PBEsol predicts that ZnLiNO4 [I-4, no. 82] has a formation energy of -0.96 eV/atom.
MACE-MPA-0 (machine-learned potential) predicts that TlKS [P3m1, no. 156] has a formation energy of -0.72 eV/atom.
MACE-MPA-0 (machine-learned potential) predicts that MoTa2ZrSi2 [Cm, no. 8] has a formation energy of -0.53 eV/atom.
HSE06 gives ZnCd2SeTe2 [Cmc2_1, no. 36] a formation energy of -0.66 eV/atom.
r²SCAN gives Sc5YSe3S3 [Cm, no. 8] a formation energy of -2.02 eV/atom.
LDA predicts that Cu3RuY4 [P4/mmm, no. 123] has a formation energy of -0.25 eV/atom.
r²SCAN gives half-Heusler SnAuSc a formation energy of -0.86 eV/atom.
PBEsol+D3(BJ) predicts that MgCd3SeTe3 [P3m1] has a formation energy of -0.43 eV/atom.
r²SCAN predicts that ZnPt4 [I4/m, no. 87] has a formation energy of -0.26 eV/atom.
PET-MAD-S 1.6 (machine-learned potential) gives ScMoN3 [Ama2] a formation energy of -1.05 eV/atom.
PBEsol gives AgCuIn2 [Pm, no. 6] a formation energy of 0.05 eV/atom.
TPSS gives GaAlFe6Si4 [I4/mmm, no. 139] (remark: doubtful: it includes the strain energy of another functional's geometry) a formation energy of -0.51 eV/atom.
LAK predicts that HfNbF6 [Fm-3m] (remark: doubtful: it includes the strain energy of another functional's geometry) has a formation energy of -3.32 eV/atom.
HSE06+D3(BJ) predicts that ZrSnS3Se [Cm, no. 8] has a formation energy of -1.12 eV/atom.
PBEsol predicts that Cd5Se4Te [C2/m, no. 12] has a formation energy of -0.42 eV/atom.
r²SCAN gives CuSrLiF6 [P312, no. 149] a formation energy of -2.90 eV/atom.
HSE06 predicts that WTa2 [I4/mmm, no. 139] has a formation energy of -0.08 eV/atom.
vdW-DF3-opt2 gives Au5Sc [F-43m, no. 216] a formation energy of -0.28 eV/atom.
HSE06 gives Al3Cu2 [P-3m1, no. 164] (remark: doubtful: it includes the strain energy of another functional's geometry) a formation energy of -0.16 eV/atom.
PBEsol gives ReMo2W [P4/mmm, no. 123] a formation energy of 0.05 eV/atom.
r2SCAN+SOC predicts that ZnCd3Se4 [R3m, no. 160] (remark: doubtful: it includes the strain energy of another functional's geometry) has a formation energy of -0.76 eV/atom.
LDA predicts that BiCu2LaO2Se2 [P4mm, no. 99] has a formation energy of -1.37 eV/atom.
LDA gives Sn4S2SeTe [R3m] (remark: doubtful: it includes the strain energy of another functional's geometry) a formation energy of -0.44 eV/atom.
RPA@r2SCAN gives BaSrNH [R3m, no. 160] a formation energy of -0.66 eV/atom.